Computed values

Cs2S2 (Immm)
functional: derived from G0W0 with the Bethe-Salpeter equation (from r²SCAN)
computed mismatch between the optical gap and 3.9 eV: 1.18 eV